First-principles data

Crystal & Space group & System & Method & Result \\
\hline
Pd2GaAl2 & C2/m & - & r2SCAN & D(E) averaged from about 0.4 eV below to about 0.4 eV above EF 0.226 states/eV per atom \\
Ba4Sr6PdPt & C2/m & - & HSE06 & D(E) averaged from about 0.4 eV below to about 0.4 eV above EF 0.822 states/eV per atom; highest Γ-point phonon frequency of the simulation cell 133.6 cm⁻¹ \\
Sc2TaNbSe8 & C2 & - & r2SCAN & D(E) averaged from about 0.4 eV below to about 0.4 eV above EF 0.079 states/eV per atom \\
Ag2Au4In & Cm & - & HSE06 & D(E) averaged from about 0.4 eV below to about 0.4 eV above EF 0.241 states/eV per atom; highest Γ-point phonon frequency of the simulation cell 136.6 cm⁻¹ \\
Sr2IrRuFe2Ge4 & C222 & - & HSE06 & D(E) averaged from about 0.4 eV below to about 0.4 eV above EF 0.328 states/eV per atom; highest Γ-point phonon frequency of the simulation cell 247.5 cm⁻¹ \\
Zn6S5Se & C2/m & - & PBEsol & D(E) averaged from about 0.4 eV below to about 0.4 eV above EF 0.279 states/eV per atom \\
TiIrGe & F-43m & - & LDA & D(E) averaged from about 0.4 eV below to about 0.4 eV above EF 1.102 states/eV per atom \\
K2InLiTeSe & I2_12_12_1 & cell parameters taken from K2NaLiTeSe & PBEsol & D(E) averaged from about 0.4 eV below to about 0.4 eV above EF 0.213 states/eV per atom \\